DFT results

At the GGA-PBEsol level, ReAlSn (P4/nmm) shows an E_form of 0.00 eV/atom.
At the r2SCAN+rVV10 level, rhombohedral Na2CoO2 (R-3m) (remark: doubtful: it includes the strain energy of another functional's geometry) shows an E_form of -1.17 eV/atom.